[PBE0-D3(BJ)/SMD//B3LYP-D4] Si–O bond cleavage in Si(OH)3-OSi(OH)3 (a cluster model of SiO2) by HF in aqueous solution, microsolvated by 3 extra waters, 1 mol/L etchant, associative route (remark: this method missed its lab check): ΔG of the product complex vs. separated reactants (25 °C) = -3.6 kJ mol⁻¹